## zinc-blende cadmium(II) selenide, under biaxial strain of +1.5% in the (111) plane
SevenNet-0 (machine-learned potential) results
energy relative to the unstrained structure: 2.877 meV/atom
mean in-plane stress σ∥ (positive = tensile): 1.011 GPa

## 1T-hafnium(IV) sulfide (space group P-3m1), under +2.4% shear between [1-100] and [11-20]
r²SCAN+rVV10 results
energy relative to the unstrained structure: 2.522 meV/atom
shear stress: 1.509 GPa

## NaLiCdTiO4 (space group I-4), under biaxial strain of -1.5% in the (001) plane
GGA-PBEsol results
energy relative to the unstrained structure: 0.902 meV/atom
mean in-plane stress σ∥ (positive = tensile): -0.742 GPa

## BiSbGeO5 (space group Cm), +0.8% uniaxial strain along [001]
GGA-PBEsol results
energy relative to the unstrained structure: 0.298 meV/atom
uniaxial stress (tension positive): 0.831 GPa

## Pt8NiPd (space group P4/m), under biaxial strain of +0.8% in the (001) plane
EAM (force field) results
energy relative to the unstrained structure: 1.369 meV/atom
mean in-plane stress σ∥ (positive = tensile): 1.850 GPa

## Ba3Sb2O8 (space group R-3m), under biaxial strain of +1.2% in the (0001) plane
PET-OMat-S (machine-learned potential) results
energy relative to the unstrained structure: 1.457 meV/atom
mean in-plane stress σ∥ (positive = tensile): 1.038 GPa

## In5GaAs3PSb2 (space group P1), under biaxial strain of -2.4% in the (010) plane
GGA-PBEsol results
energy relative to the unstrained structure: 7.927 meV/atom
mean in-plane stress σ∥ (positive = tensile): -1.904 GPa

## Na2HgSiS4 (space group I-42m), -3% [110] uniaxial strain
PET-OMAD-S (machine-learned potential) results
energy relative to the unstrained structure: 4.115 meV/atom
uniaxial stress (tension positive): -1.855 GPa

## PbBiO2F (space group P2_1/m), uniaxially strained by +1.5% along [001], zero transverse strain
GGA-PBEsol results
energy relative to the unstrained structure: 0.918 meV/atom
uniaxial stress (tension positive): 1.018 GPa

## beta-Ga2Se3 (space group Cc), +4.5% biaxial strain in the (010) plane
r²SCAN results
energy relative to the unstrained structure: 25.30 meV/atom
mean in-plane stress σ∥ (positive = tensile): 3.312 GPa

## cubic indium monophosphide (space group F-43m), under +1.8% shear between [001] and [110]
GFN1-xTB (tight binding) results
energy relative to the unstrained structure: 0.900 meV/atom
shear stress: 0.606 GPa

## SeTe2 (space group P1), biaxially strained by +1% in the (001) plane, cell otherwise fixed
r²SCAN+D3(BJ) results
energy relative to the unstrained structure: 1.380 meV/atom
mean in-plane stress σ∥ (positive = tensile): 0.685 GPa